Task: estimate the RPBE result for diffusion of Ru along the boundary of a Σ7 (321)[-111] symmetric tilt bicrystal of fcc Ir (remark: the same calculation in r2SCAN missed its lab check).
Answer: substitutional Ru energy relative to the most stable Ru site there 0.00 eV and relative energy of the substitutional Ru–vacancy pair on Ir sites, referenced to the most stable Ru state there 1.33 eV